Y8Ru3Pd21 (Fm-3m), C interstitial (C(i)) | r²SCAN | binding energy of one added C atom: 1.77 eV | volume that one added C atom takes up: -1.1 Å³ | change of the cell's net moment with one C atom added: 0.00 μB